DFT results

When a short-circuited TiN(111)/Al0.67Sc0.33N(0001)/TiN(111) capacitor with a wurtzite film and Ti-terminated electrodes (8 cation planes thick, ordered alloy with zigzag chains of the rarer cation, rock-salt TiN strained to fit the film, single domain, with 1/3 O added for each outermost cation at its top interface, polarized toward the top interface) is calculated with r²SCAN+rVV10 (remark: not checked against measurements; the electrode is strained by up to 5.6%; includes any change in the interface's reconstruction), the excess-oxygen formation energy at the initially stoichiometric interface (uncorrected, chemical potential set by O2 at 0 K) is -5.32 eV per O added.